DFT results

formula	space group	system	method	remark	surface energy [J/m²]	measured
ordered W₀.₅Mo₀.₅Si(101̄0) surface	No. 164	5.4 Å slab	PW91	doubtful: it includes the strain energy of another functional's geometry	2.04	-
rutile-type silica(001) surface	-	8.1 Å slab	SevenNet-l3i5 (machine-learned potential)	-	2.42	SiO2 (amorphous): mean surface energy = 0.26 J/m² (siloxane (Si-O-Si) surface)
MnP-type PdSi	Pnma	(100) surface, 11.1 Å film	GGA-PBEsol	-	1.81	-
orthorhombic nickel monosilicide(001) surface	No. 62	8.3 Å slab	revPBE	doubtful: it includes the strain energy of another functional's geometry	1.77	-
BaSrPt2Sb6	Amm2	(110) surface, 10.6 Å film	MACE-MPA-0 (machine-learned potential)	-	0.24	-
ordered Hf₀.₅Zr₀.₅Si(100) surface	No. 11	10.6 Å slab	revPBE	doubtful: it includes the strain energy of another functional's geometry	1.67	-
ordered PbS₀.₈Te₀.₂(112̄0) surface	No. 166	8.6 Å slab	optB86b-vdW	doubtful: it includes the strain energy of another functional's geometry	0.48	-
CuPt-ordered InP₀.₅As₀.₅(112̄0) surface	-	8.5 Å slab	DFT-LDA	doubtful: it includes the strain energy of another functional's geometry	0.69	-